Calculated properties

Q: What does PBE0-D3(BJ) give for gaseous SiH3N(CH3)2?
A: The shortest C-H distance is 1.090 Å, the maximum carbon–hydrogen bond distance is 1.10 Å, the bond length d(C–N) is 1.44 Å, the bond length d(Si–N) is 1.72 Å, the shortest Si-H distance is 1.490 Å and the maximum silicon–hydrogen bond distance is 1.50 Å.

Task: estimate the PBE0-D3(BJ) result for gaseous CH3N(CH3)CH2C(CH3)O.
Answer: shortest C-H distance 1.090 Å, maximum carbon–hydrogen bond distance 1.10 Å, shortest C-C interatomic distance 1.500 Å, longest C-C bond length 1.52 Å, bond length d(C–O) 1.21 Å and shortest C-N distance 1.440 Å